First-principles data

[DFT-r2SCAN] PbSnSSe (space group #160), uniaxial strain ∥ [1-100]: -0.8% (remark: doubtful: the cells may differ in a second way, such as a distortion that only some of them made, so their differences needn't come from the stated change; without LO-TO splitting): highest-frequency Γ mode without LO–TO splitting = 231 1/cm
[DFT-PBEsol] potassium magnesium thallium fluoride KMgTlF4 (space group #107): formation energy per atom = -2.80 eV atom⁻¹